Simulation summary

According to r²SCAN, melt-quenched amorphous Si56W44 (remark: a learned potential made the glass) has a harmonic heat capacity at 100 K of 0.126 J g⁻¹ K⁻¹, a harmonic heat capacity at 150 K of 0.172 J g⁻¹ K⁻¹, a harmonic heat capacity at 200 K of 0.200 J g⁻¹ K⁻¹, a harmonic heat capacity at 250 K of 0.217 J g⁻¹ K⁻¹, a harmonic heat capacity at 300 K of 0.228 J g⁻¹ K⁻¹ and a harmonic heat capacity at 400 K of 0.240 J g⁻¹ K⁻¹. At the r2SCAN+rVV10 level, amorphous In68Al20Si6Sn6 oxide (remark: a learned potential made the glass) shows a harmonic heat capacity at 500 K of 0.483 J g⁻¹ K⁻¹ and a harmonic heat capacity at 600 K of 0.499 J g⁻¹ K⁻¹. According to r2SCAN+rVV10, melt-quenched amorphous Ta0.55Al0.45O2.05 (remark: a learned potential made the glass) has a harmonic heat capacity at 500 K of 0.452 J g⁻¹ K⁻¹ and a harmonic heat capacity at 600 K of 0.472 J g⁻¹ K⁻¹. According to r²SCAN, a-Al27Nb18Ti55 (remark: a learned potential made the glass; some cells are partly ordered) has a harmonic heat capacity at 100 K of 0.263 J g⁻¹ K⁻¹, a harmonic heat capacity at 150 K of 0.358 J g⁻¹ K⁻¹, a harmonic heat capacity at 200 K of 0.408 J g⁻¹ K⁻¹, a harmonic heat capacity at 250 K of 0.436 J g⁻¹ K⁻¹, a harmonic heat capacity at 300 K of 0.453 J g⁻¹ K⁻¹ and a harmonic heat capacity at 400 K of 0.470 J g⁻¹ K⁻¹. At the r2SCAN+rVV10 level, melt-quenched amorphous Al0.61Si0.25Ti0.14O1.695 (remark: a learned potential made the glass) shows a harmonic heat capacity at 100 K of 0.233 J g⁻¹ K⁻¹, a harmonic heat capacity at 150 K of 0.397 J g⁻¹ K⁻¹, a harmonic heat capacity at 200 K of 0.540 J g⁻¹ K⁻¹, a harmonic heat capacity at 250 K of 0.656 J g⁻¹ K⁻¹, a harmonic heat capacity at 300 K of 0.750 J g⁻¹ K⁻¹ and a harmonic heat capacity at 400 K of 0.882 J g⁻¹ K⁻¹. According to r2SCAN+rVV10, melt-quenched amorphous Ge23S24Se24Si29 (remark: a learned potential made the glass) has a harmonic heat capacity at 500 K of 0.460 J g⁻¹ K⁻¹ and a harmonic heat capacity at 600 K of 0.467 J g⁻¹ K⁻¹. At the r²SCAN level, a-Cr21Fe69Nb10 (remark: a learned potential made the glass; some cells are partly ordered) shows a harmonic heat capacity at 500 K of 0.413 J g⁻¹ K⁻¹ and a harmonic heat capacity at 600 K of 0.417 J g⁻¹ K⁻¹. According to r2SCAN+rVV10, melt-quenched amorphous Al0.55Hf0.18La0.16Ti0.11O1.645 (remark: a learned potential made the glass) has a harmonic heat capacity at 500 K of 0.565 J g⁻¹ K⁻¹ and a harmonic heat capacity at 600 K of 0.589 J g⁻¹ K⁻¹. According to r2SCAN+rVV10, melt-quenched amorphous La0.82Zr0.18O1.59 (remark: a learned potential made the glass) has a harmonic heat capacity at 100 K of 0.176 J g⁻¹ K⁻¹, a harmonic heat capacity at 150 K of 0.249 J g⁻¹ K⁻¹, a harmonic heat capacity at 200 K of 0.297 J g⁻¹ K⁻¹, a harmonic heat capacity at 250 K of 0.329 J g⁻¹ K⁻¹, a harmonic heat capacity at 300 K of 0.350 J g⁻¹ K⁻¹ and a harmonic heat capacity at 400 K of 0.375 J g⁻¹ K⁻¹. At the r2SCAN+rVV10 level, melt-quenched amorphous La0.52Hf0.48O1.74 (remark: a learned potential made the glass) shows a harmonic heat capacity at 500 K of 0.338 J g⁻¹ K⁻¹ and a harmonic heat capacity at 600 K of 0.346 J g⁻¹ K⁻¹. At the r2SCAN+rVV10 level, amorphous Ge49In19Te32 (remark: a learned potential made the glass) shows a harmonic heat capacity at 100 K of 0.190 J g⁻¹ K⁻¹, a harmonic heat capacity at 150 K of 0.219 J g⁻¹ K⁻¹, a harmonic heat capacity at 200 K of 0.233 J g⁻¹ K⁻¹, a harmonic heat capacity at 250 K of 0.240 J g⁻¹ K⁻¹, a harmonic heat capacity at 300 K of 0.244 J g⁻¹ K⁻¹ and a harmonic heat capacity at 400 K of 0.248 J g⁻¹ K⁻¹. According to r2SCAN+rVV10, amorphous Sn57In22Zn11Ga10 oxide (remark: a learned potential made the glass) has a harmonic heat capacity at 100 K of 0.165 J g⁻¹ K⁻¹, a harmonic heat capacity at 150 K of 0.244 J g⁻¹ K⁻¹, a harmonic heat capacity at 200 K of 0.306 J g⁻¹ K⁻¹, a harmonic heat capacity at 250 K of 0.353 J g⁻¹ K⁻¹, a harmonic heat capacity at 300 K of 0.386 J g⁻¹ K⁻¹ and a harmonic heat capacity at 400 K of 0.429 J g⁻¹ K⁻¹.